Calculated properties

An O atom (bonded to 3 Ga; 2.48 Å from the defect) at an O vacancy (charge +2; the missing O was bonded to 4 Ga; nearest metals Ga at 2.1 Å, Ga at 2.1 Å, Ga at 2.3 Å, Ga at 2.4 Å and Ga at 3.1 Å) in a-Ga₂O₃ was studied in HSE06 on r2SCAN geometries (remark: such values missed their lab check; a learned potential made the glass), where its electric quadrupole coupling constant C_Q of the O-17 nucleus equals 7.03 MHz. Within rev-vdW-DF2//r2SCAN+rVV10, the etch step CF4(g) → CF3 (on 1 O and 1 Ti) + F (on 1 Ti), with the surface's Ti-O parted (CF4 breaking its C-F bond) on bare anatase TiO2(001) (1.28 nm² cell) (remark: not checked against measurements; the surface is metastable, as it has a lower form) is found to have a ΔE_ads before reaction (negative if bound) of -0.14 eV and a product energy with respect to the separated reactants of -2.36 eV. Within HSE06, a B–Al defect pair (B(C)–Al(Si)) in 3C-SiC in F4̄3m (3C polytype, charge -1, spin 1/2, about C3v symmetry, nucleus: Al with 3 C at 1.96 Å and 1 B at 2.13 Å, part of the defect, 2.13 Å from the atom with the most spin) (remark: the isotropic part lacks core polarization) is found to have an isotropic component of the aluminum-27 hyperfine interaction of 76.3 MHz and a ²⁷Al anisotropic hyperfine constant b (A∥ = a + 2b) of 29.0 MHz. Within transition-state theory on RPBE//r2SCAN+rVV10, the ligand transfer F* + TiCl4 → Cl* + TiFCl3, which hands Cl to the added Al atom (originally bonded to 5 F; already with 1 Cl in place of as many F) on α-AlF3(01-12) with one added AlF3 unit (1.92 nm² cell) (remark: r2SCAN+rVV10 missed its lab check on barriers; a higher saddle may lie on the way; a lower path may exist; the barrier may be largely the molecule's release from another site; this method's largest rise lies between other states) is found to have a log10(rate/s⁻¹) per free site, from the gas at 1 Torr and 250 °C of -5.8 and a log10(rate/s⁻¹) per free site, from the gas at 1 Torr and 350 °C of -4.4. [Y(NH₂O)(H₂O)₆]²⁺(aq) (distorted dodecahedral, singlet, ligand bound by 1 O on N and 1 amine N; ligand, in any protonation state: hydroxylamine) was studied in ωB97M-V/SMD//B3LYP-D4 with no outer waters, where its Wiberg bond order from Y to the ligand's O on N equals 0.58, its Y–ligand Wiberg bond order (amine N donor) equals 0.35, its min. Y–O(aqua) Wiberg bond order (WBO) equals 0.28 and its maximum yttrium–water bond order (Wiberg) equals 0.32. A Se–Se defect pair (Se(Si)–Se(Si)) in diamond cubic Si (charge +1, spin 1/2, about D3d symmetry, nucleus: Se with 3 Si at 2.40 Å, part of the defect, 2.4 Å from the atom with the most spin, mean of 2 alike) was studied in HSE06 (remark: probably depends on the cell's size; sensitive to the k-mesh; the isotropic part lacks core polarization; in a test radical the isotropic part was over 25% off the all-electron value), where its ⁷⁷Se isotropic hyperfine constant a_iso equals 608 MHz and its uniaxial hyperfine parameter (A∥ − A_iso)/2 of selenium-77 equals 5.39 MHz. Within HSE06 on r2SCAN geometries, a Ga atom (bonded to 6 O at 1.92 to 2.16 Å) in amorphous indium gallium oxide with an atomic In:Ga ratio of 1:2 (melt-quench model no. 8, without defects) (remark: such values missed their lab check; a learned potential made the glass) is found to have a nuclear quadrupole coupling constant C_Q of ⁷¹Ga of 16.6 MHz. Within DD-PBE0 on HSE06 geometries, a Si–Mg defect pair (Si(Al)–Mg(Al)) in theta-Al₂O₃ (charge -1, spin 1/2, on the Al site with 4 O at a mean 1.77 Å and the Al site with 6 O at a mean 1.93 Å, about C1 symmetry, nucleus: O with 1 Si at 1.71 Å and 2 Al at 1.87 to 1.90 Å, 1.71 Å from the atom with the most spin) (remark: this charge is never the stable one) is found to have an isotropic ¹⁷O hyperfine constant A_iso of -119 MHz, a uniaxial hyperfine constant b of the oxygen-17 nucleus (A∥ = a + 2b) of -9.83 MHz, a nuclear quadrupole coupling constant of ¹⁷O of 3.65 MHz and a Voronoi spin population of the atom of 0.078 electrons. Within LDA on r2SCAN+rVV10 geometries, a w-Al₀.₆₇Sc₀.₃₃N(0001) capacitor (Mo(110) electrodes, shorted, V = 0) (8 cation planes thick, ordered alloy with zigzag chains of the rarer cation, bcc Mo strained to fit the film, single domain, with 1/3 O added for each outermost cation at its top interface, polarized away from the top interface) (remark: not checked against measurements; an interface reacted) is found to have a change in electron barrier height at the top interface relative to the stoichiometric interface of 0.30 eV. A Cl atom (bonded to Si, and to Cu of the surface; one of 2 alike) of intact adsorbed SiCl3 on clean Cu(111) (surface concentration Γ = 1.14 nm⁻²) was studied in RPBE ΔSCF on r2SCAN+rVV10 geometries (remark: its lab check passed, but had no case like this), where its Cl 2p3/2 BE (vs. E_F, one-point calibration to experiment) equals 199.00 eV. A random distribution of interstitial oxygen in orthorhombic Co₂Si in Pnma (concentration of 6.2 per 100 lattice sites, magnetic moments initialized parallel) was studied in LDA on PBEsol geometries (remark: any ferromagnetism of this host is weak, and may not be real), where its g(E_F), electronic density of states per atom at the Fermi level equals 0.90 states/(eV atom). An interstitial Fe atom (Feᵢ) in gamma-InSe in R3m was studied in r2SCAN+rVV10 with HSE06 band edges (remark: a lower state may be missing), where its ZPL energy for electron capture by the +2 charge state equals 0.76 eV, its d_FC (electron capture, initial charge state +2) equals 0.09 eV and its FWHM at 300 K of the luminescence from electron capture by a centre of charge +2 equals 0.16 eV. Within r2SCAN, a Si–N defect pair (Si(In)–N(P)) in zinc blende InP in F4̄3m (charge +1, C3v symmetry, atom: the defect's Si, with 1 N and 3 P as neighbours) is found to have an Einstein frequency along the stiffest axis (all other atoms fixed) of 417 cm^-1, an Einstein-oscillator wavenumber ν̃_E for one atom vibrating along its second-stiffest axis in an otherwise rigid lattice of 328 cm^-1 and a ν̃_E (softest axis, all other atoms fixed) of 328 cm^-1. Within DD-RSH-CAM, Er on Sb's site in rhombohedral Sb2Te3 in R-3m (remark: this method missed its lab check) is found to have a sole stable charge state of 0.00 e. Within r2SCAN+rVV10//rev-vdW-DF2, the splitting of surface-bound Hf(CH₃O)(CH₃) into surface-bound Hf(CH₃O) and CH₃ on the Si-terminated (210) face of HfSi (b shortest, a longest) (remark: this method puts whole depositions too far uphill) is found to have a Δ_rE for separately adsorbed species of 1.25 eV. a free-standing (101) film of 6 cation layers cut from tetragonal (P42/nmc) ZrO2 (indexed on a 3.6 × 3.6 × 5.2 Å cell, bare, doped with 2 Sm for Zr and 1 O vacancy per 45 Å² cell, dopants in the second cation layer) was studied in r2SCAN+rVV10 (remark: not checked against measurements), where its solution energy of Sm taking up bixbyite Sm₂O₃ and giving off monoclinic ZrO₂ equals -0.567 eV per Sm and its change in the vacuum level difference across the slab relative to the undoped slab (surface closer to the dopants minus surface farther away) equals -1.15 eV. Within r2SCAN+rVV10, the band of the rock of CH3 bonded to Si (mixed with the bend of OH bonded to Al; the higher in wavenumber of 2 such; 4 modes per cell) at the reacting site after the step O-H* + SiMe3(NMe2) → O-SiMe3* + HNMe2 on AlN(101̄0) passivated with one OH group on every outermost Al and one H atom on every outermost N (computational cell 0.9 nm² in area) (remark: the product may have lower forms) is found to have a weight of the assigned motion in the band of 61 %. Within r2SCAN, cubic RuSi in Pm3̄m ([111] tensile test at a constant confining pressure of 4 GPa, other stresses relaxed, stress and strain measured from the hydrostatically compressed state) (remark: past the first instability in r2SCAN) is found to have a ΔH at tensile strain ε = 25% of 305.9 meV atom⁻¹, a ΔH at tensile strain ε = 27.5% of 344.7 meV atom⁻¹, a ΔH at tensile strain ε = 30% of 382.6 meV atom⁻¹ and a ΔH at tensile strain ε = 32.5% of 419.7 meV atom⁻¹. The reaction Te (adatom) + P (top layer) → Te (top layer) + P (adatom) (incorporation of an adatom) on clean InP(110) surface (slab model with a 1.47 nm² lateral cell) was studied in r2SCAN+rVV10, where its average Te-surface bond length for an adsorbed Te atom equals 3.01 Å and its mean tellurium–host bond length with tellurium in the outermost layer equals 2.91 Å. A neutral S atom on C's site in H-covered 4H-SiC(11-20) (1.07 nm² cell) was studied in RPBE//r2SCAN+rVV10 (remark: r2SCAN+rVV10 missed its lab check), where its segregation energy from the fifth atomic layer to the second atomic layer (negative if favourable) equals -0.93 eV and its E(layer 3) − E(layer 5), negative if segregation is favourable equals -0.01 eV. A Mg–Mg defect pair (Mg(Hf)–Mg(Hf)) in ferroelectric orthorhombic HfO₂ (charge -1, spin 1/2, about C1 symmetry, nucleus: O with 1 O at 1.33 Å, 1 Mg at 2.06 Å and 1 Hf at 2.30 Å, with the most spin) was studied in PBEsol on HSE06 geometries (remark: this charge is never the stable one; the electron may be partly the host's own; the sign means little, as η is near 1), where its nuclear quadrupole coupling constant of ¹⁷O equals 11.9 MHz. Within RPBE, a single Re adatom on clean RuO₂(110) (including reactions with the surface) (remark: the same calculation in r2SCAN+rVV10 missed its lab check; it reacts with the surface, and a lower structure may well be missing; the slab's magnetism may be an artefact) is found to have an adatom binding energy E_b, free-atom reference (positive = bound) of 6.48 eV. interstitial H in amorphous In2O3 (in cells of 150 atoms) (charge -1, hydroxyl O bonded to In at 2.16, 2.18 and 2.34 Å, next O at 1.5 Å from H) was studied in r2SCAN (remark: a learned potential made the glass; this method's wavenumbers just missed their lab check), where its harmonic O–H bond-stretching wavenumber equals 2636 cm^-1, its bond length d(O-H) equals 1.018 Å and its Bader charge on H equals 0.64 e. (101̄1) cleavage of hexagonal VSi₂ in P6₂22 (C40-type, non-planar (corrugated) cut, the halves interpenetrating by 0.03 Å, both faces Si-terminated) was studied in r2SCAN (remark: r2SCAN probably overstates the clean faces' magnetism; this cut was chosen for its relaxed work, and a flat one may break fewer bonds), where its max. atomic magnetic moment (rigid opening displacement δ = 2.6 Å) equals 0.66 Bohr magnetons, its max. atomic magnetic moment (rigid opening displacement δ = 3.6 Å) equals 0.66 Bohr magnetons and its maximum local magnetic moment at large rigid separation equals 0.67 Bohr magnetons. Within HISS, an O vacancy near the interface of HfO2 on GaN(0001) (1.5 Å into the amorphous HfO2 from interface 2, the N face, (000-1), of GaN against HfO2, at a site bonded to 3 Hf) (remark: one site in one model; one charge is only metastable; the defect moves or rebonds away from this site; the same calculation in HSE06 missed its lab check) is found to have an ε(0/-1) − E_VBM, GaN of 4.20 eV. Within r2SCAN+rVV10, a polar Pca2_1 Hf₀.₅Zr₀.₅O₂(001) slab between the (110) faces of two tungsten electrodes shorted together (8 cation planes thick, ordered alloy, bcc W strained to fit the film, abrupt single-domain model, polarization counted from cubic fluorite, with Sc in place of all the outermost cations and 1/2 O removed for each outermost cation at its top interface, polarized away from the top interface, at the interface that the polarization points away from) (remark: not checked against measurements; the film reconstructed here) is found to have a distance between the film's outermost cation plane and the first electrode plane of 2.89 Å, an interface-plane rumpling on the electrode side of 0.41 Å, an areal Bader charge density of the nearer half of the electrode of 1.79 e/nm², a ⟨q_Bader⟩ of the film's outermost O atoms of -1.23 e and a maximum protrusion of film oxygen beyond the film's outermost cations of 1.72 Å. gaseous Cu(C2H5)(hfac)I (hfac: hexafluoroacetylacetonate) was studied in ωB97X-D3(BJ) (remark: a species has a lower, rearranged form), where its molecular dipole moment equals 3.15 D. Within HSE06, an As dangling bond (backed by one As, one Ga and one In) with added SH near the interface of Al₂O₃ on As-terminated In₀.₅Ga₀.₅As(001) (in the In₀.₅Ga₀.₅As, 0.9 Å away from interface 1 with Al₂O₃, top (001) face, arsenic termination) (remark: one site in one model; one charge is only metastable; a lower structure may be missing; the passivant doesn't stay bonded at the defect; the defect moves or rebonds away from this site; this method missed its lab check) is found to have an ε(-1/-2) − E_VBM, In₀.₅Ga₀.₅As of 0.55 eV. Within HSE06 on r2SCAN geometries, an O atom (bonded to 4 Zn at 1.92 to 2.04 Å) in amorphous indium zinc oxide with an atomic In:Zn ratio of 1:2 (melt-quench model no. 7, without defects) (remark: such values missed their lab check; a learned potential made the glass) is found to have an electric quadrupole coupling constant C_Q of the O-17 nucleus of -1.16 MHz. Within rev-vdW-DF2, the band of the twist of NH2 bonded to Hf and Si (the higher in wavenumber of 2 such; one mode per cell) at the reacting site after the step N-H* + HfCl4 → N-HfCl3* + HCl on (101)-oriented alpha-cristobalite SiO₂ with 4.9 surface NH₂ sites per nm² (computational cell 1.6 nm² in area) (remark: not checked against measurements; one of several forms of this termination; the product may have lower forms) is found to have an I_IR per cell (E ⊥ surface) of 6.2 km/mol. a vacancy of Mo beside O on Se's site in free-standing monolayer 2H-MoSe2 was studied in HSE06 (remark: such values missed their lab check), where its acceptor ionization energy (0/−) equals 0.99 eV, its trap depth E_c − E_t (0/−) equals 0.99 eV and its ε(0/-1) − E_vac equals -4.73 eV. the reaction SiH₂I₂* → SiHI₂* + H* on Si-terminated CoSi₂(111) precovered with 1.8 PF₃ per nm² (slab area 1.12 × 10⁻¹⁴ cm² per cell) was studied in rev-vdW-DF2 (remark: this method missed its lab check on clean surfaces' barriers; the clean surface's value is doubtful), where its transition-state energy relative to that on the clean surface, both referenced to the gas phase equals 0.06 eV.